Simulation summary

At the r²SCAN level, Mo3Al (space group Pm-3n) (Cr3Si-type structure, in shear on (011) along [100], other stresses relaxed) shows a shortest Mo-Al distance (among the unstrained crystal's neighbours, at the highest stress) of 2.58 Å, a longest Mo-Al distance (among the unstrained crystal's neighbours, at the highest stress) of 3.05 Å, a shortest Mo-Mo distance (among the unstrained crystal's neighbours, at the highest stress) of 2.52 Å and a longest Mo-Mo distance (among the unstrained crystal's neighbours, at the highest stress) of 2.59 Å.